Task: estimate the DFT-PBEsol result for As2 Ge1 Mg2 P2 Si1 (C2, no. 5).
Answer: volume 23 Å³/atom

Q: What does DFT-PBEsol give for Mg2 Pd1 Y1(001) surface (Cmcm, no. 63) (4.1-Å-thick slab)?
A: The density of states within about 0.2 eV of the Fermi level is 0.937 states/eV per atom.

Q: What does DFT-PBEsol give for manganese selenide (MnSe) (P63/mmc, no. 194) (remark: not the ground state)?
A: The density of states within about 0.4 eV of the Fermi level is 0.800 states/eV per atom, the spin polarisation near the Fermi level is -13.78 % and the largest spin moment on one atom is 3.544 μB.

Task: estimate the SevenNet-0 (machine-learned potential) result for As4 Ge1 Sn1 Zn2 (I-4, no. 82) (remark: without LO-TO splitting).
Answer: top optical phonon 215 cm-1